monoclinic ZrTiSe₃S₃ (space group Pm) / optB88-vdW / formation energy per atom: -1.18 eV per atom
ZrNb2Se4Te2 (space group P3m1) / r²SCAN+D3(BJ) / formation energy per atom: -0.95 eV per atom
rhombohedral ThCdNAs (space group R3̄m) / PET-OMat-S (machine-learned potential) / formation energy per atom: -1.06 eV per atom
YHSe2 (space group Pmn21) / vdW-DF3-opt1 / formation energy per atom: -1.19 eV per atom
HfSn2S3Se3 (space group P3m1) / TM (remark: doubtful: it includes the strain energy of another functional's geometry) / formation energy per atom: -0.84 eV per atom
PtMnS4 (space group P2/m) / rVV10 (remark: not the ground state) / formation energy per atom: -0.55 eV per atom
trigonal ZrTi₅C₆ (space group P3̄m1) / DFT-PBEsol / formation energy per atom: -0.89 eV per atom
orthorhombic Hf₃NbC₄ (space group Pmmm) / r²SCAN-L / formation energy per atom: -1.02 eV per atom
orthorhombic Ba₂MgCdAu₄Zn₂ (space group C222) / rVV10 (remark: doubtful: it includes the strain energy of another functional's geometry) / formation energy per atom: -0.53 eV per atom
tetragonal Ge₂N₂S (space group I4/mmm) / DFT-PBEsol / formation energy per atom: 0.23 eV per atom
Na2HgSe2 (space group I4/mmm) / DFT-r2SCAN / formation energy per atom: -0.88 eV per atom
trigonal BaSrGa₄O₈ (space group P3̄1m) / DFT-PBEsol / formation energy per atom: -2.28 eV per atom